First-principles data

| Crystal | Space group | Theory | Electric field gradient V_zz at Ag [×10²¹ V/m²] | η of the EFG at Ag | Electric field gradient V_zz at Sr [×10²¹ V/m²] | η of the EFG at Sr | Absolute value of eQV_zz/h at the strontium nucleus [MHz] | Frequency of the uppermost Sr NQR line [MHz] |
|---|---|---|---|---|---|---|---|---|
| SrLaAgS3 | Pnma | r2SCAN+rVV10 | 2.73 | 0.61 | 4.35 | 0.61 | 32.1 | 5.18 |